Relaxed structures from a DFT study of a vacancy of Ca in CaF2 (Fm-3m)

They can include metastable forms and reference structures, such as a clean host or a free molecule. Learned potentials proposed many of the starting structures, and made any amorphous part.

A periodic cell (Ca39F80, charge -1, net moment 1 μB), relaxed in HSE06:
119
Lattice="-5.4386 8.1578 8.1578 -8.1578 8.1578 -5.4386 -8.1578 -5.4386 8.1578" pbc="T T T"
Ca -8.229 5.46 -2.711
F -6.812 4.072 -1.358
F -4.081 4.087 -1.375
F -6.766 6.783 -1.406
F -9.498 6.8 -1.288
F -9.514 9.498 -1.286
Ca -2.688 2.672 -0.008
Ca -10.872 5.435 0
Ca -5.425 5.417 -0.006
Ca -8.155 8.152 -0.001
Ca -10.897 10.865 0.008
F -6.793 6.79 1.306
F -6.826 1.366 1.365
F -4.148 1.354 1.354
F -12.155 4.061 1.369
F -9.483 4.079 1.363
F -6.783 4.079 1.357
F -4.071 4.077 1.357
F -12.225 6.78 1.351
F -9.512 6.803 1.386
F -12.234 9.475 1.367
F -9.514 9.519 1.385
F -12.234 12.159 1.386
F -1.509 1.497 1.505
Ca -13.577 5.404 2.63
Ca -8.161 -0.007 2.728
Ca -2.707 -0.008 2.674
Ca -10.861 2.719 2.722
Ca -5.433 2.72 2.722
Ca -8.145 5.447 2.725
Ca -10.864 8.164 2.733
Ca -13.601 10.869 2.715
F -14.982 1.675 4.037
F -15.012 3.624 4.002
F -6.791 6.81 4.001
F -6.795 -1.358 4.079
F -4.071 -1.367 4.077
F -12.254 1.356 4.093
F -9.522 1.362 4.084
F -6.802 1.36 4.08
F -4.083 1.358 4.08
F -12.28 4.103 4.095
F -9.536 4.083 4.079
F -6.811 4.079 4.078
F -4.088 4.079 4.087
F -14.945 6.549 4.088
F -12.239 6.829 4.062
F -9.516 6.798 4.084
F -14.958 9.401 4.08
F -9.528 9.528 4.088
F -12.244 9.579 4.085
F -14.933 12.127 4.095
F -12.227 12.426 4.088
F -15.108 14.79 4.233
Ca -10.86 -0.018 5.437
Ca -5.437 -0.007 5.429
Ca -8.145 2.734 5.448
Ca -10.866 5.465 5.438
Ca -13.611 8.125 5.434
Ca -16.327 10.867 5.444
Ca -10.878 10.9 5.439
Ca -13.499 2.711 5.519
Ca -16.411 5.405 5.452
Ca -5.448 5.483 5.468
Ca -8.121 8.166 5.476
F -6.643 -3.936 6.643
F -14.936 4.089 6.729
F -6.941 6.667 6.655
F -9.509 -1.305 6.802
F -6.787 -1.302 6.815
F -12.194 1.354 6.811
F -9.501 1.381 6.797
F -6.791 1.364 6.798
F -6.786 4.031 6.815
F -12.207 4.09 6.81
F -9.51 4.095 6.789
F -17.699 6.783 6.8
F -14.992 6.802 6.792
F -12.28 6.79 6.785
F -9.592 6.819 6.804
F -17.681 9.502 6.797
F -14.967 9.516 6.795
F -12.281 9.508 6.784
F -9.595 9.529 6.805
F -17.676 12.231 6.8
F -14.965 12.235 6.804
Ca -8.162 -0.016 8.146
Ca -13.61 5.451 8.149
Ca -8.127 5.485 8.148
Ca -10.839 2.736 8.169
Ca -16.323 8.161 8.152
Ca -10.904 8.167 8.156
Ca -19.079 10.873 8.168
Ca -13.597 10.873 8.158
F -20.244 9.365 9.36
F -9.497 -1.294 9.522
F -12.229 1.361 9.479
F -9.511 1.384 9.518
F -14.959 4.083 9.458
F -12.233 4.088 9.479
F -9.503 4.089 9.523
F -17.679 6.802 9.502
F -14.973 6.799 9.515
F -12.28 6.8 9.513
F -9.593 6.811 9.505
F -17.604 9.529 9.527
F -14.943 9.514 9.519
Ca -13.594 2.721 10.844
Ca -19.027 8.191 10.801
Ca -10.892 0.003 10.874
Ca -16.317 5.435 10.882
Ca -10.879 5.441 10.873
F -12.249 1.37 12.16
F -14.953 4.074 12.154
F -12.246 4.072 12.16
F -17.677 6.804 12.217
F -14.957 6.799 12.233
Ca -13.598 5.39 13.62
F -15.094 4.218 14.812

A periodic cell (Ca39F80), relaxed in HSE06:
119
Lattice="-5.4386 8.1578 8.1578 -8.1578 8.1578 -5.4386 -8.1578 -5.4386 8.1578" pbc="T T T"
Ca -8.156 8.131 -5.413
F -6.809 6.796 -4.068
Ca -8.16 5.426 -2.701
F -6.789 4.078 -1.358
F -4.061 4.072 -1.37
F -6.831 6.804 -1.359
F -9.603 9.521 -1.354
F -9.596 6.8 -1.35
Ca -2.719 2.709 0.006
Ca -10.862 5.401 0
Ca -5.442 5.448 -0.03
Ca -8.166 8.177 0.011
Ca -10.86 10.929 0.008
F -6.657 1.493 1.312
F -12.245 4.09 1.333
F -4.044 4.092 1.324
F -12.277 12.233 1.343
F -1.337 1.349 1.377
F -4.007 1.356 1.387
F -9.513 4.128 1.367
F -6.781 4.152 1.367
F -12.171 6.789 1.403
F -9.507 6.818 1.363
F -6.802 6.808 1.353
F -12.178 9.542 1.413
F -9.505 9.541 1.359
Ca -5.37 2.788 2.593
Ca -2.728 0.001 2.717
Ca -10.855 2.684 2.695
Ca -13.582 5.399 2.711
Ca -8.173 5.427 2.7
Ca -13.59 10.913 2.719
Ca -10.809 8.181 2.766
F -6.593 -0.256 3.583
F -7.796 0.46 3.723
F -14.952 6.792 3.943
F -14.951 9.513 3.946
F -4.271 -1.37 4.096
F -12.262 1.356 4.073
F -4.263 1.403 4.117
F -6.791 3.766 4.09
F -14.945 4.08 4.08
F -12.238 4.077 4.067
F -4.071 4.138 4.05
F -9.517 4.155 4.093
F -6.802 6.648 4.079
F -12.236 6.801 4.052
F -9.514 6.817 4.095
F -12.229 9.53 4.067
F -9.489 9.53 4.102
F -14.953 12.236 4.082
F -12.256 12.241 4.074
F -14.945 14.951 4.098
F -9.602 1.499 4.199
Ca -10.857 -0.028 5.388
Ca -13.599 2.72 5.439
Ca -16.313 5.445 5.435
Ca -5.441 5.418 5.44
Ca -10.919 5.457 5.446
Ca -13.591 8.158 5.4
Ca -16.291 10.852 5.43
Ca -10.871 10.877 5.448
Ca -8.293 2.796 5.505
Ca -8.189 8.124 5.466
Ca -5.243 0.007 5.619
F -6.77 -1.379 6.551
F -6.777 1.373 6.56
F -14.951 6.805 6.69
F -14.942 9.507 6.697
F -6.823 -4.103 6.816
F -9.515 1.347 6.844
F -12.243 1.351 6.783
F -15 4.078 6.799
F -12.266 4.074 6.802
F -9.572 4.095 6.821
F -6.839 4.088 6.806
F -17.673 6.798 6.8
F -12.259 6.814 6.752
F -9.536 6.786 6.821
F -6.805 6.784 6.801
F -17.677 9.53 6.798
F -12.245 9.508 6.769
F -9.53 9.507 6.822
F -17.657 12.226 6.759
F -14.949 12.23 6.804
F -9.499 -1.383 6.864
Ca -8.171 -0.01 8.123
Ca -10.912 2.684 8.152
Ca -13.616 5.476 8.183
Ca -8.154 5.455 8.162
Ca -16.274 8.165 8.185
Ca -10.939 8.153 8.199
Ca -13.588 10.823 8.193
Ca -19.03 10.894 8.158
F -12.09 6.613 9.413
F -15.085 6.679 9.373
F -15.085 9.65 9.379
F -9.503 -1.356 9.533
F -12.238 1.314 9.519
F -9.503 1.348 9.518
F -14.943 4.036 9.538
F -12.227 3.969 9.537
F -9.489 4.04 9.475
F -17.739 6.824 9.524
F -9.447 6.792 9.543
F -20.429 9.505 9.507
F -17.746 9.536 9.518
Ca -10.817 5.353 10.741
Ca -10.845 0.024 10.881
Ca -13.618 2.694 10.86
Ca -16.268 5.485 10.867
Ca -19.042 8.17 10.88
F -12.242 1.455 12.241
F -12.222 4.357 12.247
F -17.705 6.807 12.226
F -14.938 3.931 12.272
F -15.01 6.625 12.38
Ca -13.72 5.342 13.659
F -14.991 4.035 14.998

A periodic cell (Ca39F80, charge +1, net moment 1 μB), relaxed in HSE06:
119
Lattice="-5.4386 8.1578 8.1578 -8.1578 8.1578 -5.4386 -8.1578 -5.4386 8.1578" pbc="T T T"
F -6.792 6.817 -4.08
Ca -8.13 5.455 -2.697
F -9.518 6.804 -1.38
F -6.759 6.801 -1.356
F -9.581 9.549 -1.392
F -6.757 4.082 -1.35
F -3.977 4.073 -1.343
Ca -2.723 2.682 0.011
Ca -5.418 5.426 0.008
Ca -8.15 8.164 -0.005
Ca -10.88 5.492 0.068
Ca -10.843 10.871 0.089
F -6.794 1.342 1.324
F -1.315 1.366 1.319
F -9.491 6.831 1.345
F -6.79 6.785 1.338
F -9.467 9.509 1.346
F -4.052 1.36 1.427
F -12.245 4.008 1.363
F -9.531 4.097 1.351
F -6.818 4.069 1.357
F -4.109 4.063 1.375
F -12.232 12.389 1.381
F -12.179 6.668 1.505
F -12.132 9.726 1.511
Ca -2.625 -0.024 2.627
Ca -8.136 0.001 2.739
Ca -16.288 2.741 2.7
Ca -10.87 2.701 2.694
Ca -5.536 2.686 2.703
Ca -8.172 5.472 2.695
Ca -10.928 8.173 2.688
Ca -13.475 5.381 2.795
Ca -13.459 10.974 2.799
F -14.999 6.78 3.903
F -14.985 9.551 3.878
F -6.94 -1.543 3.988
F -6.943 1.501 4.01
F -9.535 4.103 4.042
F -14.916 14.954 4.035
F -4.097 -1.11 4.089
F -12.237 1.367 4.096
F -9.581 1.353 4.075
F -4.096 3.83 4.101
F -14.92 4.068 4.09
F -12.198 4.058 4.107
F -6.809 4.161 4.07
F -9.546 6.799 4.072
F -6.807 6.814 4.074
F -9.534 9.52 4.085
F -14.924 12.264 4.098
F -12.188 12.277 4.12
F -4.16 0.833 4.173
F -12.262 6.806 4.152
F -12.254 9.537 4.153
Ca -8.226 2.783 5.31
Ca -10.853 -0.006 5.426
Ca -16.312 5.422 5.445
Ca -5.451 5.412 5.435
Ca -8.19 8.121 5.419
Ca -13.585 8.173 5.433
Ca -13.578 2.709 5.456
Ca -10.881 5.458 5.456
Ca -16.319 10.94 5.452
Ca -10.844 10.873 5.462
F -6.468 -0.479 5.809
F -14.962 6.808 6.725
F -14.968 9.53 6.713
F -6.804 -3.775 6.798
F -9.3 -1.404 6.836
F -12.145 1.349 6.809
F -9.304 1.356 6.817
F -6.795 3.796 6.798
F -14.981 4.085 6.791
F -12.246 4.077 6.812
F -9.526 4.078 6.778
F -6.792 6.684 6.788
F -17.678 6.829 6.827
F -12.243 6.806 6.811
F -9.509 6.786 6.814
F -12.239 9.517 6.808
F -9.514 9.508 6.831
F -17.681 9.591 6.805
F -14.952 12.253 6.808
F -17.677 12.408 6.794
F -6.313 0.259 6.992
Ca -16.308 8.171 8.149
Ca -19.019 10.903 8.144
Ca -13.598 10.883 8.143
Ca -10.88 2.74 8.168
Ca -13.605 5.448 8.154
Ca -8.15 5.398 8.153
Ca -10.878 8.148 8.165
Ca -8.349 -0.004 8.354
F -12.235 1.346 9.522
F -14.935 4.075 9.501
F -12.23 4.078 9.515
F -9.512 4.066 9.509
F -17.674 6.802 9.534
F -14.958 6.805 9.496
F -12.23 6.802 9.492
F -9.487 6.765 9.532
F -17.666 9.499 9.509
F -14.943 9.524 9.488
F -20.382 9.667 9.504
F -9.588 -1.388 9.582
F -9.577 1.362 9.589
Ca -13.609 2.681 10.848
Ca -10.934 -0.044 10.936
Ca -16.331 5.437 10.862
Ca -10.931 5.455 10.853
Ca -19.006 8.208 10.892
F -14.996 4.046 12.189
F -12.252 3.956 12.227
F -15.011 6.788 12.244
F -12.253 1.242 12.254
F -17.674 6.811 12.253
Ca -13.685 5.337 13.471
F -14.973 4.013 14.918

A periodic cell (Ca39F80), relaxed in HSE06:
119
Lattice="-5.4386 8.1578 8.1578 -8.1578 8.1578 -5.4386 -8.1578 -5.4386 8.1578" pbc="T T T"
F -6.802 6.81 -4.071
Ca -8.146 5.466 -2.685
F -9.455 9.5 -1.362
F -6.754 4.074 -1.34
F -3.977 4.07 -1.344
F -9.446 6.801 -1.346
F -6.718 6.787 -1.348
Ca -0.015 0.017 0.023
Ca -8.15 2.722 0.008
Ca -2.732 2.659 0.021
Ca -5.41 5.41 0.025
Ca -10.919 5.487 0.005
Ca -8.137 8.156 -0.001
Ca -10.918 10.833 -0.007
F -6.796 1.347 1.344
F -4.083 1.331 1.309
F -1.346 1.363 1.349
F -9.497 6.813 1.346
F -9.485 9.502 1.337
F -12.263 3.998 1.375
F -9.533 4.076 1.35
F -6.804 4.072 1.37
F -4.086 4.052 1.378
F -6.777 6.786 1.351
F -12.266 12.393 1.4
F -12.191 6.662 1.502
F -12.147 9.717 1.518
Ca -8.125 0.005 2.739
Ca -10.874 2.697 2.684
Ca -8.17 5.459 2.685
Ca -10.93 8.166 2.663
Ca -2.764 -0.014 2.77
Ca -5.447 2.662 2.776
Ca -13.477 5.373 2.792
Ca -13.463 10.975 2.798
F -14.994 6.772 3.903
F -14.983 9.536 3.884
F -6.938 -1.519 4.002
F -3.961 -1.494 3.96
F -6.953 1.494 4.029
F -3.958 1.472 3.963
F -9.545 4.099 4.04
F -12.244 1.357 4.093
F -9.589 1.356 4.078
F -14.923 4.055 4.096
F -12.201 4.051 4.111
F -4.115 4.11 4.124
F -6.824 4.167 4.093
F -9.547 6.796 4.059
F -6.811 6.826 4.074
F -9.546 9.52 4.064
F -14.919 12.257 4.102
F -12.191 12.273 4.129
F -14.953 14.962 4.078
F -12.262 6.8 4.151
F -12.26 9.531 4.157
Ca -8.222 2.79 5.312
Ca -10.851 -0.011 5.424
Ca -5.452 5.452 5.436
Ca -8.199 8.128 5.409
Ca -13.588 8.162 5.435
Ca -13.57 2.701 5.463
Ca -16.318 5.391 5.456
Ca -10.876 5.456 5.451
Ca -16.312 10.91 5.459
Ca -10.853 10.871 5.458
F -6.458 -0.48 5.803
F -14.96 6.794 6.726
F -14.965 9.51 6.723
F -6.824 -3.759 6.814
F -9.302 -1.395 6.824
F -12.12 1.347 6.812
F -9.289 1.357 6.818
F -6.809 3.797 6.812
F -14.919 4.076 6.798
F -12.222 4.073 6.814
F -9.523 4.083 6.781
F -6.806 6.703 6.806
F -17.678 6.78 6.804
F -12.248 6.798 6.807
F -9.514 6.788 6.778
F -17.681 9.497 6.81
F -12.248 9.514 6.81
F -9.52 9.509 6.779
F -17.683 12.183 6.806
F -14.944 12.235 6.803
F -6.31 0.25 6.999
Ca -16.324 8.136 8.147
Ca -19.028 10.882 8.144
Ca -10.868 2.749 8.177
Ca -13.586 5.443 8.169
Ca -8.156 5.42 8.176
Ca -10.883 8.147 8.16
Ca -8.346 -0.014 8.352
F -12.231 1.347 9.52
F -14.932 4.079 9.509
F -12.215 4.073 9.522
F -9.491 4.062 9.515
F -17.7 6.795 9.52
F -14.965 6.795 9.494
F -12.237 6.798 9.506
F -9.524 6.775 9.457
F -17.674 9.489 9.512
F -14.954 9.507 9.489
F -20.402 9.673 9.526
F -9.58 -1.387 9.573
F -9.57 1.364 9.581
Ca -16.356 5.435 10.839
Ca -10.934 -0.027 10.944
Ca -13.598 2.702 10.854
Ca -10.859 5.468 10.908
Ca -19.021 8.194 10.885
F -12.261 3.998 12.246
F -15.008 4.055 12.188
F -15.02 6.788 12.234
F -12.254 1.345 12.252
F -17.679 6.809 12.25
Ca -13.687 5.345 13.468
F -14.979 4.016 14.922

A periodic cell (Ca39F80, charge -1, net moment 1 μB), relaxed in HSE06:
119
Lattice="-5.4386 8.1578 8.1578 -8.1578 8.1578 -5.4386 -8.1578 -5.4386 8.1578" pbc="T T T"
F -6.835 6.806 -4.083
F -6.803 4.082 -1.369
F -4.079 4.073 -1.371
F -9.53 6.802 -1.364
F -6.811 6.8 -1.367
F -9.546 9.523 -1.369
Ca -2.722 2.718 -0.009
Ca -10.869 5.423 -0.01
Ca -5.446 5.433 -0.019
Ca -8.154 8.174 0
Ca -10.875 10.905 -0.009
F -6.652 1.504 1.196
F -12.247 4.089 1.336
F -4.075 4.063 1.341
F -9.509 6.821 1.35
F -6.799 6.804 1.35
F -9.519 9.535 1.341
F -12.289 12.23 1.337
F -4.006 1.344 1.359
F -1.333 1.362 1.354
F -9.517 4.135 1.354
F -6.795 4.139 1.367
F -12.202 6.793 1.363
F -12.216 9.529 1.362
Ca -5.427 2.687 2.62
Ca -2.712 0.002 2.713
Ca -10.855 2.674 2.702
Ca -13.591 5.419 2.705
Ca -8.171 5.424 2.698
Ca -10.848 8.177 2.721
Ca -13.619 10.891 2.701
F -6.832 -1.049 4.029
F -6.864 0.9 3.991
F -14.96 6.792 4.017
F -12.238 6.802 4.031
F -14.968 9.523 4.01
F -12.242 9.528 4.031
F -4.105 -1.362 4.084
F -12.314 1.356 4.064
F -4.132 1.386 4.086
F -6.795 3.829 4.079
F -14.949 4.081 4.068
F -12.238 4.079 4.067
F -9.506 4.147 4.075
F -4.09 4.111 4.052
F -6.808 6.682 4.071
F -9.52 6.824 4.07
F -9.512 9.529 4.075
F -14.981 12.239 4.067
F -12.289 12.24 4.065
F -14.951 14.954 4.071
F -9.675 1.498 4.215
Ca -10.874 -0.006 5.384
Ca -13.6 2.722 5.432
Ca -8.262 2.687 5.444
Ca -16.311 5.449 5.435
Ca -10.901 5.444 5.426
Ca -5.462 5.407 5.425
Ca -8.178 8.149 5.435
Ca -13.603 8.162 5.396
Ca -16.326 10.875 5.434
Ca -10.887 10.881 5.425
Ca -13.608 13.591 5.438
Ca -5.35 -0.007 5.51
F -6.775 -1.373 6.743
F -6.787 1.371 6.719
F -14.957 6.812 6.712
F -12.258 6.81 6.713
F -14.962 9.515 6.706
F -12.255 9.512 6.713
F -6.821 -4.085 6.791
F -12.249 1.36 6.791
F -14.978 4.081 6.789
F -12.255 4.081 6.797
F -9.55 4.065 6.791
F -6.843 4.085 6.783
F -17.683 6.8 6.795
F -9.532 6.784 6.788
F -6.818 6.799 6.786
F -17.695 9.53 6.799
F -9.526 9.513 6.791
F -17.685 12.244 6.77
F -14.966 12.239 6.786
F -9.507 -1.356 6.86
F -9.523 1.342 6.863
Ca -8.164 -0.004 8.147
Ca -8.174 5.444 8.144
Ca -5.448 8.156 8.149
Ca -19.045 10.901 8.149
Ca -10.906 2.708 8.157
Ca -13.615 5.485 8.178
Ca -16.288 8.167 8.186
Ca -10.929 8.156 8.159
Ca -13.607 10.83 8.173
F -12.094 6.647 9.351
F -15.108 6.668 9.366
F -15.102 9.658 9.365
F -9.52 -1.353 9.535
F -12.243 1.319 9.516
F -9.523 1.362 9.534
F -14.952 4.032 9.525
F -12.243 4.003 9.535
F -9.53 4.085 9.493
F -17.759 6.821 9.515
F -9.455 6.811 9.518
F -20.447 9.51 9.494
F -17.762 9.531 9.515
Ca -10.878 5.473 10.792
Ca -10.873 0.008 10.882
Ca -13.609 2.713 10.864
Ca -16.294 5.486 10.858
Ca -19.071 8.169 10.866
F -12.253 1.422 12.234
F -14.942 3.97 12.243
F -12.236 4.267 12.237
F -17.76 6.813 12.215
F -15.117 6.634 12.382
Ca -13.676 5.462 13.595
F -14.973 4.079 14.952

A periodic cell (Ca39F80, charge -2), relaxed in HSE06:
119
Lattice="-5.4386 8.1578 8.1578 -8.1578 8.1578 -5.4386 -8.1578 -5.4386 8.1578" pbc="T T T"
F -6.658 6.648 -3.954
F -6.799 4.074 -1.365
F -4.081 4.078 -1.372
F -9.514 6.798 -1.296
F -6.806 6.8 -1.314
F -9.515 9.504 -1.296
Ca -2.688 2.682 -0.005
Ca -10.877 5.432 -0.004
Ca -5.435 5.438 -0.025
Ca -8.164 8.15 0.009
Ca -10.88 10.868 -0.002
F -6.825 1.363 1.36
F -4.15 1.354 1.351
F -12.166 4.058 1.355
F -9.479 4.078 1.352
F -6.785 4.075 1.351
F -4.081 4.083 1.354
F -12.234 6.778 1.356
F -9.517 6.786 1.391
F -6.794 6.788 1.351
F -12.234 9.474 1.36
F -9.527 9.506 1.393
F -12.245 12.162 1.362
F -1.511 1.499 1.495
Ca -2.688 -0.002 2.679
Ca -10.853 2.713 2.709
Ca -5.426 2.719 2.716
Ca -13.638 5.384 2.709
Ca -8.137 5.442 2.727
Ca -10.88 8.133 2.734
Ca -13.597 10.857 2.716
F -6.789 6.807 4.021
F -6.799 -1.362 4.07
F -4.081 -1.368 4.074
F -12.166 1.358 4.055
F -9.479 1.356 4.074
F -6.785 1.355 4.072
F -4.081 1.357 4.079
F -12.168 4.062 4.058
F -9.483 4.076 4.072
F -6.784 4.076 4.073
F -4.074 4.078 4.074
F -14.971 6.846 4.059
F -12.245 6.779 4.079
F -9.516 6.787 4.087
F -14.966 9.515 4.079
F -12.243 9.475 4.08
F -9.526 9.511 4.089
F -14.954 12.181 4.066
F -12.246 12.162 4.069
F -14.822 4.209 4.205
F -15.101 14.821 4.218
Ca -10.877 0 5.428
Ca -5.435 -0.021 5.434
Ca -13.637 2.712 5.381
Ca -8.137 2.731 5.438
Ca -16.325 5.391 5.388
Ca -10.88 5.435 5.431
Ca -13.623 8.139 5.424
Ca -16.326 10.891 5.429
Ca -10.883 10.87 5.434
Ca -13.599 13.635 5.389
Ca -5.435 5.479 5.475
Ca -8.123 8.158 5.482
F -6.659 -3.951 6.645
F -6.938 6.662 6.658
F -9.514 -1.292 6.794
F -6.806 -1.311 6.796
F -12.234 1.359 6.774
F -9.517 1.395 6.783
F -6.794 1.355 6.784
F -6.789 4.024 6.803
F -14.971 4.063 6.842
F -12.245 4.082 6.775
F -9.516 4.091 6.784
F -17.686 6.792 6.788
F -14.976 6.794 6.79
F -12.277 6.794 6.79
F -9.592 6.808 6.805
F -17.68 9.513 6.783
F -14.975 9.515 6.791
F -12.281 9.514 6.788
F -9.594 9.512 6.808
F -17.68 12.238 6.789
F -14.961 12.231 6.793
Ca -8.164 0.013 8.147
Ca -10.88 2.737 8.129
Ca -13.623 5.428 8.135
Ca -16.335 8.151 8.147
Ca -13.599 10.882 8.142
Ca -8.123 5.486 8.154
Ca -10.908 8.157 8.153
Ca -19.072 10.872 8.184
F -20.249 9.371 9.367
F -9.515 -1.292 9.501
F -12.234 1.363 9.47
F -9.527 1.396 9.503
F -14.966 4.082 9.512
F -12.243 4.084 9.472
F -9.526 4.092 9.507
F -17.68 6.787 9.509
F -14.975 6.795 9.512
F -12.281 6.792 9.51
F -9.594 6.812 9.508
F -17.61 9.516 9.512
F -14.935 9.507 9.503
Ca -10.88 0.002 10.865
Ca -13.597 2.72 10.853
Ca -16.326 5.432 10.887
Ca -10.883 5.438 10.867
Ca -13.599 8.146 10.878
Ca -19.072 8.187 10.868
F -12.245 1.366 12.159
F -14.954 4.07 12.177
F -12.246 4.072 12.158
F -17.68 6.792 12.234
F -14.961 6.796 12.228
Ca -13.599 5.393 13.631
F -15.101 4.221 14.818
